[DFT-PBEsol] rhombohedral perovskite lanthanum aluminium oxide, neutral aluminum monovacancy (V_{Al}), cell size N_atoms = 40: calculated widest gap near the Fermi level = 3.906 eV, calculated gap between filled and empty levels = 0.000 eV; vs experiment: undoped LaAlO3 (perovskite, R-3c): band gap 5.6 eV
[DFT-HSE06] BaSr₂Ti₃O₉ (space group #123), neutral oxygen self-interstitial (Oᵢ), cell size N_atoms = 30: calculated widest gap near the Fermi level = 3.151 eV, calculated gap between filled and empty levels = 3.151 eV
[PBE+D3(BJ)] disodium disulfide (space group #63), ε_biaxial = +1.5%, strain plane (112̄0): calculated widest gap near the Fermi level = 1.098 eV, calculated gap between filled and empty levels = 1.098 eV
[DFT (LDA)] Ge₃BrI₅ (space group #156): calculated widest gap near the Fermi level = 1.592 eV, calculated gap between filled and empty levels = 1.592 eV
[HSE03] Ga2SeS (space group P-6m2): calculated widest gap near the Fermi level = 1.718 eV, calculated gap between filled and empty levels = 1.718 eV
[HSE06@PBE] ordered Sn₀.₅Si₀.₅C (space group #186), neutral silicon-on-tin antisite (Si_{Sn}), cell size N_atoms = 32: calculated widest gap near the Fermi level = 1.951 eV, calculated gap between filled and empty levels = 1.951 eV
[HSE06@PBE] HfO2 (space group P42/nmc), N substituting for O, 1 in 16: calculated widest gap near the Fermi level = 3.441 eV, calculated gap between filled and empty levels = 1.729 eV, net spin moment of the cell = 1 μB, largest spin moment on one atom = 0.231 μB; vs experiment: undoped HfO2 (phase not stated): band gap 6.0 eV
[PBE0@PBE] Sb₂SSeTe, neutral tellurium monovacancy (V_{Te}) (6-fold site) in a sheet, cell size N_atoms = 20: calculated widest gap near the Fermi level = 1.390 eV, calculated gap between filled and empty levels = 1.390 eV
[HSE06@PBE] ordered Li₀.₈Na₀.₂F (space group #139): calculated widest gap near the Fermi level = 10.17 eV, calculated gap between filled and empty levels = 10.17 eV
[DFT-HSE06] InGaAl₄N₆ (space group #8), substitutional sulfur impurity at the nitrogen site (S_{N}) (site 5 of 6), S doping level: 8.33% (remark: doubtful: the moment doesn't fit the electron count, so bands are partly filled on this k-mesh): calculated widest gap near the Fermi level = 2.106 eV, calculated gap between filled and empty levels = 0.000 eV, net spin moment of the cell = 0.748 μB, largest spin moment on one atom = 0.099 μB
[DFT (LDA)] B-Ta2O5 (space group C2/c), neutral O vacancy (site 3 of 3), 28-atom cell: calculated widest gap near the Fermi level = 1.981 eV, calculated gap between filled and empty levels = 0.429 eV; vs experiment: undoped Ta2O5 (phase not stated): band gap 3.9 eV
[PBE0] wurtzite magnesium telluride, neutral magnesium monovacancy (V_{Mg}), cell size N_atoms = 36: calculated widest gap near the Fermi level = 2.550 eV, calculated gap between filled and empty levels = 0.883 eV, net spin moment of the cell = 2 μB, largest spin moment on one atom = 0.300 μB; vs experiment: undoped MgTe (β, wurtzite, P63mc): band gap 3.49 eV (direct)